At the r2SCAN meta-GGA level, Ni₈Pt (space group I4/mmm, #139) shows a formation energy of 0.0 eV per atom.
According to HSE06 hybrid DFT, Ag2W2O7 (space group Cmc21) has a formation energy of -1.5 eV per atom.